Computed values

[r2SCAN+rVV10] isolated slab with 7 metal-atom layers built from bulk antipolar Pbca Hf0.5Zr0.5O2 in the (201) orientation, indexed on a 10.0 × 5.2 × 5.1 Å cell, Hf and Zr in alternate planes, bare (remark: not checked against measurements): avg. bond length (cation layer no. 7 from the higher-vacuum-level surface) = 2.052 Å